Computed values

K2PbHfSe4 [P2/m] | WC | theoretical maximum gap around the Fermi energy: 0.553 eV | theoretical ε(lowest unoccupied) − ε(highest occupied): 0.553 eV
HfVSe3Te [#8], two-dimensional (2D) nanosheet, 2L | MS-PBEl | net magnetization: 0.23 μB per atom
CoI3 [C2/m], neutral H interstitial, 32-atom cell | r²SCAN | total magnetic moment per cell: 1 Bohr magnetons | highest spin moment of any atom: 0.904 Bohr magnetons
Ti3WSi8 [#21], neutral vacant Si site (Va_Si) (next to 9 Si, 4 Ti and 1 W), supercell of 24 atoms | r²SCAN | average outward displacement of the defect's nearest neighbors: -0.036 Å | largest displacement of a host atom: 0.160 Å
MgZn2-type CaCd2 (10-10) surface, 15.4 Å slab | SevenNet-l3i5 (machine-learned potential) | surface energy γ: 0.38 J m⁻²
NaC4N3 (sodium tricyanomethanide) [#2], P replacing N (P_N) (site 1 of 3), 1/18 substitution | HSE06 | theoretical maximum gap around the Fermi energy: 3.592 eV | theoretical ε(lowest unoccupied) − ε(highest occupied): 3.592 eV
C15b Laves phase MgCu4Sn | r²SCAN+rVV10 | density of electronic states g(E) within roughly 0.4 eV on either side of the Fermi level: 0.195 states/eV per atom
Sr5N2S2 (1 0 0) surface [#12], 11.3 Å slab | r²SCAN | theoretical direct gap E_g,dir: 1.270 eV
Sr3Al2SnO9 [#164] | PBEsol | formation energy: -2.55 eV atom⁻¹
BaZnAl3 [I4mm], Cd substituting for Al (5-fold site), 1 in 15 | PET-OMat-S (machine-learned potential) | ΔE_sub: 0.16 eV
TaNb3Co6Cu2 [#8], neutral antisite Ta on the Nb sublattice (Ta_Nb) (next to 10 Co, 2 Cu, 3 Nb and 1 Ta), supercell of 36 atoms | r²SCAN | density of electronic states g(E) within roughly 0.4 eV on either side of the Fermi level: 1.172 states/eV per atom
NaAg2Cl3 (1 0 0) surface [#139], 5.8 Å slab | AM05 | theoretical band gap E_g: 1.62 eV
FeCo3Pd3 [Imm2], (010) surface, 8.9 Å film | EAM (force field) | surface energy γ: 1.82 J m⁻²
Ca2NiZn7 [#115], neutral vacant Ca site (Va_Ca), supercell of 30 atoms | PBEsol | density of electronic states g(E) within roughly 0.4 eV on either side of the Fermi level: 0.468 states/eV per atom
Cs2Rb2KNaAs2 [P3m1] | HSE06 | theoretical band gap E_g: 0.49 eV
CaSn2Se3 (0 1 0) surface [#12], 12.7 Å slab | r²SCAN | ionization potential (IP): 5.05 eV
Li2CuSbS4 [#7] | PBEsol | atomic volume: 20.6 Å³/atom
NaScP2S6 [#43], Zr replacing Sc (Zr_Sc), 1/4 substitution | optPBE-vdW (remark: doubtful: it includes the strain energy of another functional's geometry) | ΔE_sub: 1.63 eV
MnRh2Al (1 1 0) surface [#225], 8.4 Å slab | PBEsol | density of electronic states g(E) within roughly 0.2 eV on either side of the Fermi level: 0.845 states/eV per atom | spin polarisation near the Fermi level: 50.59 % | highest spin moment of any atom: 3.766 Bohr magnetons
AgNi2GaF8 [#65], neutral vacant F site (Va_F) (3-fold site), supercell of 24 atoms | r²SCAN | total magnetic moment per cell: 7 Bohr magnetons | highest spin moment of any atom: 1.731 Bohr magnetons
SrZrPt2 (1 1 0) surface [#123], 12.0 Å slab | r²SCAN | density of electronic states g(E) within roughly 0.2 eV on either side of the Fermi level: 0.614 states/eV per atom
SrMgGe3 [#63] | HSE06 (remark: doubtful: it includes the strain energy of another functional's geometry) | formation energy: -0.30 eV atom⁻¹
Sn2Ge5Si9 [#1] | HSE06 | theoretical maximum gap around the Fermi energy: 0.731 eV | theoretical ε(lowest unoccupied) − ε(highest occupied): 0.731 eV
CoGe2 (cobalt digermanide) [#140], (1 0 1) facet, 5.6 Å slab | BLYP (remark: doubtful: it includes the strain energy of another functional's geometry) | surface energy γ: 0.39 J m⁻²
Tl2InTiCl6 [#148], Pt replacing Ti (Pt_Ti), 1/4 substitution | r²SCAN+rVV10 | theoretical ε(lowest unoccupied) − ε(highest occupied): 0.000 eV
BaFeRhAs2 (1 0 0) surface [#119], 6.0 Å slab | r²SCAN | density of electronic states g(E) within roughly 0.2 eV on either side of the Fermi level: 0.380 states/eV per atom | spin polarisation near the Fermi level: -15.61 % | highest spin moment of any atom: 2.697 Bohr magnetons
Mg2Cd2ZnTe5 [I-4m2] | r²SCAN-L (remark: doubtful: it includes the strain energy of another functional's geometry) | formation energy: -0.71 eV atom⁻¹
Sc6PtCu5 (0 1 0) surface [#65], 20.5 Å slab | HSE06 | workfunction: 3.57 eV
Cu9Al2Ge [P4/mmm] | r²SCAN+rVV10 | density of electronic states g(E) within roughly 0.4 eV on either side of the Fermi level: 0.280 states/eV per atom
MnGa2O4 (manganese gallate) [#12], (1 1 0) facet, 14.3 Å slab | PBEsol+DMFT (remark: not the ground state) | maximum dynamically screened moment of a d shell in the paramagnetic state: 4.846 Bohr magnetons | largest equal-time local magnetic moment of any d shell: 4.861 Bohr magnetons
MgRhSb [F-43m], (110) surface, 6.6 Å film | r²SCAN+SOC (remark: doubtful: it includes the strain energy of another functional's geometry) | surface energy γ: 1.03 J m⁻²
Fe6Co [R-3m] | MEAM (force field) | atomic volume: 11.7 Å³/atom